PET-OMat-S (machine-learned potential) predicts that P2Ru2Sc [No. 139] has a lowest zone-centre optic mode frequency (negative when imaginary) of 112.6 1/cm.
PBEsol gives AlLa2Si [No. 38] a lowest zone-centre optic mode frequency (negative when imaginary) of 89.93 1/cm.